DFT results

## CsKFe2Si2O8 in P21
r²SCAN+U+rVV10, with HSE06's ε∞ results
maximum piezoelectric voltage constant g_33: 87.2 mV m/N
max. k_t²: 6.4 %
highest piezoelectric coupling k² for thickness-shear vibration: 4.2 %
highest thin-film figure of merit for energy harvesting (e31,f²/ε): 3.3 GPa

## monoclinic FeKSiO4 in #4
r²SCAN+U+rVV10, with HSE06's ε∞ results
maximum piezoelectric voltage constant g_33: 113.8 mV m/N
max. k_t²: 11.1 %
highest piezoelectric coupling k² for thickness-shear vibration: 7.2 %
highest thin-film figure of merit for energy harvesting (e31,f²/ε): 7.4 GPa